formula	system	functional	remark	result
α-cristobalite SiO2(101) slab bearing 4.9 single silanols (≡Si-OH) per square nanometer of surface	band of the bend of CH bonded to two C and Hf (the 4th highest in wavenumber of 5 such; 2 modes per cell) at the reacting site before the step O-Hf(C5H5)(NMe2)2* → O-HfH(C5H5)(NMe2)* + MeN=CH2 (earlier: HfCp(NMe2)3 binds at O-H and loses NMe2 as HNMe2), 1.6 nm² per periodic cell	r²SCAN+rVV10	such values missed their lab check in r2SCAN+rVV10	harmonic wavenumber of the band's lowest mode 907 cm-1; harmonic wavenumber of the band's highest mode 915 cm-1
clean Ru(0001) surface	band of the antisymmetric deformation of CH3 bonded to N (mixed with the umbrella of CH3 bonded to N; the higher in wavenumber of 2 such; 2 modes per cell) at the reacting site before the step NMe2* + H* → HNMe2 (earlier: HNMe2 dissociates at a bond to H), 1.0 nm² per periodic cell	r²SCAN+rVV10	such values missed their lab check in r2SCAN+rVV10	harmonic wavenumber of the band's lowest mode 1471 cm-1; harmonic wavenumber of the band's highest mode 1490 cm-1
NH2/NH-terminated β-Si3N4(0001) (6.0 NH2 nm⁻², 6.0 NH nm⁻²)	band of the rock of CH3 bonded to N (the 3rd highest in wavenumber of 3 such; 4 modes per cell) at the reacting site after the step N-H* + SiMe2(NMe2)2 → N-SiMe(NMe2)2* + CH4, 1.5 nm² per periodic cell	r²SCAN+rVV10	such values missed their lab check in r2SCAN+rVV10; the product may have lower forms	harmonic wavenumber of the band's lowest mode 1083 cm-1; harmonic wavenumber of the band's highest mode 1123 cm-1
hydroxylated α-Al2O3(0001), with 15.3 bridging OH per nm²	band of the umbrella of CH3 bonded to Si (3 modes per cell) at the reacting site after the step O-H* + SiMe3Cl → O-SiMe3* + HCl, 1.4 nm² cell	r²SCAN+rVV10	such values missed their lab check in r2SCAN+rVV10; the product may have lower forms	harmonic wavenumber of the band's lowest mode 1233 cm-1; harmonic wavenumber of the band's highest mode 1259 cm-1; harmonic wavenumber (as seen by a field normal to the surface) 1255 cm-1; harmonic wavenumber (as seen by a field parallel to the surface) 1243 cm-1
(10-10) surface of AlN with one NH2 group bonded to each outermost aluminum and one hydrogen atom to each outermost nitrogen	band of the symmetric N-H stretch of weakly hydrogen-bonded NH2 bonded to Al (4 modes per cell) at the reacting site after the step N-H* + MoO2Cl2 → N-MoO2Cl* + HCl, 0.9 nm² per periodic cell	r²SCAN+rVV10	the product may have lower forms	harmonic wavenumber of the band's lowest mode 3433 cm-1; harmonic wavenumber of the band's highest mode 3471 cm-1; harmonic wavenumber (as seen by a field normal to the surface) 3455 cm-1; harmonic wavenumber (as seen by a field parallel to the surface) 3439 cm-1
(10-10) surface of GaN with one NH2 group bonded to each outermost gallium and one hydrogen atom to each outermost nitrogen	band of the Ga-N stretch of NH2 bonded to Ga (mixed with the antisymmetric Ga-N stretch of NH bonded to three Ga; skeletal bend at NH bonded to three Ga; 6 modes per cell), 1.0 nm² per periodic cell	r²SCAN+rVV10	-	harmonic wavenumber of the band's lowest mode 585 cm-1; harmonic wavenumber of the band's highest mode 616 cm-1
hydroxylated wz-ZnO(10-10) (surface densities in nm⁻²: terminal OH 3.0, bridging OH 3.0, H2O 3.0)	band of the Zn-O stretch of OH bonded to Zn (mixed with the torsion of OH bonded to Zn; 4 modes per cell), 1.3 nm² per periodic cell	r²SCAN+rVV10	such values missed their lab check in r2SCAN+rVV10	harmonic wavenumber of the band's lowest mode 472 cm-1; harmonic wavenumber of the band's highest mode 482 cm-1
(110)-oriented silicon with hydrogen surface termination outside the reaction site	band of the Si-H stretch of SiH bonded to three Si (2 modes per cell) at the reacting site before the step SiH3Cl(g) → SiH3* + Cl* (at two bonded surface atoms (bare Si and bare Si)), 1.3 nm² per periodic cell	r²SCAN+rVV10	-	harmonic wavenumber of the band's lowest mode 2140 cm-1; harmonic wavenumber of the band's highest mode 2155 cm-1
bare monoclinic HfO2(-111)	band of the antisymmetric deformation of CH3 bonded to N (mixed with the umbrella of CH3 bonded to N; the higher in wavenumber of 2 such; 2 modes per cell) at the reacting site after the step SiMe3(NMe2) → SiMe3* + NMe2*, 1.3 nm² cell	r²SCAN+rVV10	such values missed their lab check in r2SCAN+rVV10; the product may have lower forms	harmonic wavenumber of the band's lowest mode 1509 cm-1; harmonic wavenumber of the band's highest mode 1538 cm-1; harmonic wavenumber (as seen by a field normal to the surface) 1529 cm-1; harmonic wavenumber (as seen by a field parallel to the surface) 1524 cm-1
hydroxylated MgO(111), with 13.1 bridging OH per nm²	band of the umbrella of CH3 bonded to Si (3 modes per cell) at the reacting site after the step O-H* + SiMe3(NMe2) → O-SiMe3* + HNMe2, 0.9 nm² per periodic cell	r²SCAN+rVV10	such values missed their lab check in r2SCAN+rVV10; the product may have lower forms	harmonic wavenumber of the band's lowest mode 1245 cm-1; harmonic wavenumber of the band's highest mode 1260 cm-1; harmonic wavenumber (as seen by a field normal to the surface) 1260 cm-1; harmonic wavenumber (as seen by a field parallel to the surface) 1245 cm-1
dimerized Ge(100)-(2×1) slab with one Ge–OH and one Ge–H bond per dimer (all Ge–OH on the same side of the row)	band of the Ge-O stretch of OH bonded to Ge (2 modes per cell) at the reacting site before the step O-H* + HfCl4 → O-HfCl3* + HCl, 1.3 nm² per periodic cell	r²SCAN+rVV10	-	harmonic wavenumber of the band's lowest mode 644 cm-1; harmonic wavenumber of the band's highest mode 654 cm-1
4H-SiC(11-20) with adsorbed H covering the rest of the surface	band of the Si-H stretch of SiH bonded to three C (mixed with the Si-H stretch of SiH3 bonded to C; the lower in wavenumber of 2 such; 2 modes per cell) at the reacting site after the step SiH4(g) → SiH3* + H* (at two bonded surface atoms (bare Si and bare C)), 1.1 nm² per periodic cell	r²SCAN+rVV10	the product may have lower forms	harmonic wavenumber of the band's lowest mode 2155 cm-1; harmonic wavenumber of the band's highest mode 2176 cm-1; harmonic wavenumber (as seen by a field normal to the surface) 2156 cm-1; harmonic wavenumber (as seen by a field parallel to the surface) 2161 cm-1
TiN(111), with a full layer of NH in the places of the next N	band of the bend of NH bonded to three Ti (the highest in wavenumber of 3 such; 3 modes per cell), 0.9 nm² per periodic cell	r²SCAN+rVV10	such values missed their lab check in r2SCAN+rVV10; an idealized termination	harmonic wavenumber of the band's lowest mode 690 cm-1; harmonic wavenumber of the band's highest mode 695 cm-1